| Compound | Space group | Case | Method | Remark | Result |
|---|---|---|---|---|---|
| MgZnSe2 | P-4m2, no. 115 | Mo(i), ordered alloy, chemical potentials referenced to the elemental phases | rev-vdW-DF2 with HSE06 band edges | a lower state may be missing; not checked against measurements | formation energy (EF = Eg/2) 3.95 eV; most stable charge state with the Fermi level at midgap 1 e |
| SiO2(101) (α-cristobalite, 4.9 single silanols/nm²) | - | reaction O-H* + AlBr3 → O-AlBr2* + HBr (first ligand exchange), in-plane supercell area of 1.63 nm² | rev-vdW-DF2//r2SCAN+rVV10 | not checked against measurements | adsorption energy E_ads of the reactant (negative = exothermic) -1.52 eV; E(separated products) − E(separated reactants) -1.16 eV; ΔE_rxn from separated reactants to products still adsorbed on the surface -1.49 eV; E_des of the gas-phase product 0.32 eV |
| zinc-blende GaP | F-43m | interstitial H, net spin 1 μB at charge 0 and 0 μB at charge -1, in a metastable form at charge 0 | HSE | one charge is never the lowest (negative U); such values missed their lab check | emission linewidth at 0 K for electron capture by the 0 charge state 0.14 eV; emission linewidth at 0 K for hole capture by the -1 charge state 0.16 eV |
| rutile TiO2 with 3 B substituting for Ti and 1 B interstitial per 12 formula units | - | lowest-energy configuration in the search, zero-stress geometry, symmetry P1, a ≤ b along the parent rutile axes | r2SCAN+rVV10 | not checked against measurements; the rutile cell is partly reconstructed; the rutile cell can't hold a distortion that may lower it; undoped rutile TiO2 comes out much too soft; includes local shifts around the defects | polar displacement parallel to a averaged over titanium sites 0.016 angstrom; b component of the average Ti polar displacement 0.001 angstrom; average c-axis polar displacement of titanium atoms 0.030 angstrom |
| Zn solute at the Σ13(431)[-111] symmetric tilt grain boundary of fcc Cu | - | number of solute atoms per unit GB area = 1.02 nm⁻² | r²SCAN | this method missed its lab check | lowest segregation energy E_seg,min with respect to the most stable solute site in bulk Cu (negative if bound) -0.19 eV |
| ZrB2 | P6/mmm | Cr migration by the vacancy mechanism, on Zr's site, paired with a vacancy of Zr | r²SCAN | - | Q_Bader(Cr), lowest-energy state 1.08 e; μ(Cr) in the lowest-energy state 2.29 Bohr magnetons; relaxation volume Ω_rel of the lowest-energy state -9.6 Å3; shortest Cr-B distance in the lowest-energy state 2.46 angstrom; shortest Cr-Zr distance in the lowest-energy state 3.09 angstrom |
| gas-phase dissociative electron attachment e⁻ + Se(NHMe)(NEtMe) → Se(NEtMe)⁻ + NHMe | - | - | B2GP-PLYP-D3(BJ)//ωB97X-D3(BJ) | not checked against measurements | minimum energy thermochemically required for the reaction at 0 K 0.56 eV |
| hydroxylated α-Al2O3(0001), with 15.3 bridging OH per nm² | - | band of the symmetric Ru-C stretch of C bonded to O and Ru (mixed with the skeletal bend at C bonded to O and Ru; one mode per cell) at the reacting site after the step Ru(chd)(CO)3 → Ru(chd)(CO)2* + CO (chd = 1,3-cyclohexadiene), 1.4 nm² cell | rev-vdW-DF2 | such values missed their lab check in r2SCAN+rVV10; the product may have lower forms | ν̃_harm 475 cm-1 |